Calculated properties

formula	symmetry	case	functional	remark	substitution energy [eV]
In6Se3S5	R3m	Al substituting for In (next to 4 S), 1 in 12	PBEsol	-	-0.8
Ni3PtCo3Mn	Pmm2, no. 25	Pd substitutional on Pt (PdPt), sublattice concentration 1/4	r2SCAN	-	0.5
SnSr2O4	P42/ncm, no. 138	vanadium substitutional on Sn, sublattice concentration 1/4	PBEsol	-	-2.0
Ta2Sr3O7	I4/mmm, no. 139	Bi substitutional on Ta (BiTa), sublattice concentration 1/4	HSE06	-	4.3
ZnCd5S4Se2	Pmm2, no. 25	In substitutional on Cd (InCd) (next to 2 S and 2 Se), sublattice concentration 1/20	HSE06	-	1.2
Ba2VS4	I4/mmm	Fe substituting for V, 1 in 5	r2SCAN	-	2.0
Cd2MgSe3	P1, no. 1	Bi substitutional on Se (BiSe) (site 1 of 6), sublattice concentration 1/12	LDA	doubtful: it includes the strain energy of another functional's geometry	3.0
trigonal GeSb4Te7	-	Re substitutional on Sb (ReSb) (site 1 of 2), sublattice concentration 1/12	r2SCAN+rVV10	doubtful	1.9